MS1 run on InGaTeS [Ima2] (remark: doubtful: the cell and its end members may not have kept one structure) finished: energy of mixing from InGaTe2 and InGaS2 in the I4/mcm structure = 19.23 meV/atom